Simulation summary

Si vacancy near the interface of SiO2 on the polar faces of 4H-SiC (model 4), 4H-SiC(000-1)/SiO2, C face, interface 2, 3.8 Å inside the SiC, site coordination 4 C | HISS (remark: one site in one model; the defect moves or rebonds away from this site; the same calculation in HSE06 missed its lab check) | thermodynamic charge-state transition energy (+2/+1) measured from the valence band top of 4H-SiC 1.45 eV | thermodynamic charge-state transition energy (+1/0) measured from the valence band top of 4H-SiC 2.23 eV | thermodynamic charge-state transition energy (0/-1) measured from the valence band top of 4H-SiC 2.03 eV